DFT results

Mg₂BaP₂ (space group No. 164)
functional: PBEsol
V/N: 24.6 Å^3/atom

Zr2VB4 (space group Immm), -1.2% biaxial strain in the (001) plane
functional: PBEsol
V/N: 10.6 Å^3/atom

Pt₂Co₃Fe (space group No. 10)
functional: EAM (force field)
V/N: 12.1 Å^3/atom

SnCGe₂ (space group No. 115)
functional: LDA
V/N: 18.7 Å^3/atom

Bi₂SnIn₂ (space group No. 12)
functional: MS-B86bl
V/N: 29.0 Å^3/atom

Na2AgI3 (space group Immm)
functional: PBEsol
V/N: 30.5 Å^3/atom

W2CuRh (space group Pmm2)
functional: LDA
V/N: 13.7 Å^3/atom

In₂Pt₂Ba (space group No. 139)
functional: SevenNet-0 (machine-learned potential)
V/N: 25.0 Å^3/atom